OH-terminated amorphous HfO2 (6.7 OH nm⁻²), surface Hf atom (bonded to 6 O, and to O of the adsorbate; 3.1 Å below the adsorbate-free surface's top heavy atom) beside intact adsorbed MoO2Cl2, adsorbate coverage of 0.84 per nm² by r²SCAN on r²SCAN+rVV10 geometries (remark: one small patch, and a learned potential made the glass) → initial-state Bader charge of Hf (no core hole) 2.69 e, Bader charge of Hf with the core hole (hole charge included) 2.84 e